{"formula": "CrRh2Te4", "sg": "C2/m", "case": "(001) surface, 5.9 Å film", "xc": "HISS", "theoretical band gap Eg [eV]": 0.0}
{"formula": "Zr2PtGe", "sg": "#11", "case": "(100)-oriented surface, film 10.2 angstroms in thickness", "xc": "HISS", "theoretical band gap Eg [eV]": 0.0}
{"formula": "Cd2SSe", "sg": "#141", "case": "(110)-oriented surface, film 7.8 angstroms in thickness", "xc": "optB86b-vdW", "remark": "doubtful: the gap is so narrow that the bands may be crossed or inverted", "theoretical band gap Eg [eV]": 0.1}
{"formula": "Zr2RhAu6", "sg": "C2/m", "case": "(010) surface, 3.8 Å film", "xc": "DFT-HSE06", "theoretical band gap Eg [eV]": 0.0}